Calculated properties

non-crystalline InGaZnO4, O atom (neighbours In at 2.06 Å (which has 4 O), In at 2.07 Å (4 O), In at 2.17 Å (6 O); 2.48 Å from the defect) at an O vacancy (charge +2; the missing O was bonded to 3 In; nearest metals In at 2.1 Å, In at 2.2 Å, In at 2.4 Å, Ga at 3.2 Å and In at 3.3 Å), 1 eV broadening, energy scale calibrated to ZnO's measured peak by r2SCAN with half a core hole (remark: such values missed their lab check; a learned potential made the glass) → E_onset (O K-edge, σ = 0.25 Mb) 531.02 eV, center of mass of the O K-edge XAS spectrum between 528 and 548 eV 538.05 eV, location of the 1st of 3 maxima in the O K-edge absorption cross-section 533.0 eV, energy of the 2nd of 3 peaks in the O K-edge XANES 536.2 eV, hν at O K-edge XAS peak 3 of 3 541.0 eV
amorphous indium gallium oxide with an atomic In:Ga ratio of 3:1, O atom (neighbours Ga at 1.82 Å (which has 4 O), In at 2.23 Å (5 O), In at 2.24 Å (5 O)), defect-free, quenched sample 3, 1 eV broadening, energy scale calibrated to ZnO's measured peak by r2SCAN with a full core hole (remark: such values missed their lab check; a learned potential made the glass) → E_onset (O K-edge, σ = 0.25 Mb) 531.57 eV, center of mass of the O K-edge XAS spectrum between 528 and 548 eV 538.06 eV, location of the 1st of 3 maxima in the O K-edge absorption cross-section 534.0 eV, energy of the 2nd of 3 peaks in the O K-edge XANES 536.9 eV, hν at O K-edge XAS peak 3 of 3 542.4 eV
gas-phase dissociation BMe2(hfac)⁻ → BMe(hfac)⁻ + CH3, hfac: hexafluoroacetylacetonato by ωB97M-V//ωB97X-D3(BJ) (remark: not checked against measurements) → 0 K dissociation energy 2.17 eV
quartz (O2Si) (space group P3221), Ir replacing Si, charge -1, spin 1, about C2 symmetry, nucleus: Si with 4 O at 1.60 to 1.63 Å, 3.03 Å from the atom with the most spin, mean of 2 alike by r2SCAN on HSE06 geometries → spin density integrated over the atom's Voronoi cell 0.003 electrons
Ta (space group Im-3m), solute Li atoms by r2SCAN meta-GGA (remark: this method missed its lab check; this route is in doubt) → equilibrium interstitial diffusion activation energy Q, measured from its lowest-energy site 2.29 eV
gaseous CoCp(NCMe), name: (acetonitrile)(cyclopentadienyl)cobalt by ωB97M-V//ωB97X-D3(BJ) (remark: not checked against measurements) → anion vertical electron detachment energy (VEDE) 0.89 eV
HfO4Zr (space group Pc), Ga-H pair (Ga_Hf–H_i), polar orthorhombic phase, Hf and Zr in alternate (001) planes, charge +1, spin 1/2, about C1 symmetry, nucleus: O with 2 Hf at 2.05 to 2.12 Å and 1 Zr at 2.16 Å, 4.86 Å from the atom with the most spin by HSE06 hybrid DFT (remark: a lower, rearranged state exists) → p-orbital spin population in the atom's PAW sphere 0.019 electrons
reaction of H2PO4⁻ with Si(OH)2-O in the Si(OH)2O(SiH2O)4 ring (cluster model of SiO2) in aqueous solution, breaking the Si-O bond, 3 further explicit waters, etchant at 1 mol/L, an alternative to the lowest path found, associative path by r2SCAN-D4/SMD//B3LYP-D4 (remark: this method missed its lab check) → largest free energy barrier at 25 °C measured from the reactants or any preceding minimum 53.9 kJ mol⁻¹